rock-salt silver chloride by AFQMC -> energy of cohesion 2.792 eV per atom [observed: cohesive energy 2.82 eV per atom (heats of formation)]
AuGeAs (space group R3m) by AFQMC -> energy of cohesion 3.534 eV per atom
CdBeO2 (space group P-4m2) by AFQMC -> energy of cohesion 4.402 eV per atom
CdZnO2 (space group P-4m2) by AFQMC -> energy of cohesion 3.396 eV per atom
cesium triiodide (space group R-3m) by AFQMC -> energy of cohesion 2.155 eV per atom
MgBeSe2 (space group C2) by AFQMC -> energy of cohesion 3.750 eV per atom
Ba2SeS (space group P4/mmm) by AFQMC -> energy of cohesion 4.750 eV per atom
NaHTe (space group P2_1/m) by AFQMC -> energy of cohesion 2.440 eV per atom
KClF2 (space group C2/m) by AFQMC -> energy of cohesion 2.728 eV per atom
antimony sulfoiodide (space group C2/m) by AFQMC -> energy of cohesion 2.775 eV per atom
AlGeP (space group P3m1) by AFQMC -> energy of cohesion 4.163 eV per atom
magnesium bromide (space group R-3m) by AFQMC -> energy of cohesion 3.224 eV per atom [observed: MgBr2 (P-3m1): cohesive energy 214 kcal/mol (298 K)]
AlBAs2 (space group P-4m2) by AFQMC -> energy of cohesion 4.071 eV per atom
RbIBrCl (space group R3m) by AFQMC -> energy of cohesion 2.377 eV per atom
KGeP (space group R3m) by AFQMC -> energy of cohesion 3.146 eV per atom
K3CsSSe (space group R3m) by AFQMC -> energy of cohesion 2.723 eV per atom
K2SiN2 (space group I4/mmm) by AFQMC -> energy of cohesion 3.444 eV per atom
B2Al2PAs3 (space group Cm) by AFQMC -> energy of cohesion 4.153 eV per atom
AlSiS (space group C2/m) by AFQMC -> energy of cohesion 4.512 eV per atom
sodium tetrafluorobromate (space group I-4) by AFQMC -> energy of cohesion 2.490 eV per atom
Al4NAs2Sb (space group I-4) by AFQMC -> energy of cohesion 4.049 eV per atom
SrCaS6 (space group P-4) by AFQMC -> energy of cohesion 3.879 eV per atom
zinc-blende cadmium sulfide by AFQMC -> energy of cohesion 2.862 eV per atom [observed: CdS (P63mc): cohesive energy 538 kJ/mol (heats of formation)]
strontium peroxide (space group C2/c) by AFQMC -> energy of cohesion 4.480 eV per atom
AsS5F (space group P1) by AFQMC -> energy of cohesion 3.031 eV per atom
CdBeGeS2O2 (space group C2) by AFQMC -> energy of cohesion 4.256 eV per atom
TlKI2 (space group R3m) by AFQMC -> energy of cohesion 2.708 eV per atom
Ga2BP3 (space group Imm2) by AFQMC -> energy of cohesion 4.122 eV per atom
InB4PAs4 (space group I-4) by AFQMC -> energy of cohesion 4.242 eV per atom
zinc-blende GaP (space group F-43m) by AFQMC -> energy of cohesion 3.766 eV per atom [observed: cohesive energy 3.677 eV per atom (sphalerite, atomization enthalpy at 298 K, emf)]
CsHBrI (space group Pm) by AFQMC -> energy of cohesion 2.483 eV per atom
MgO (space group Pm-3m) by AFQMC -> energy of cohesion 4.335 eV per atom [observed: MgO (Fm-3m): cohesive energy 1000 kJ/mol, or 5.182 eV per atom (not a direct heat of vaporisation)]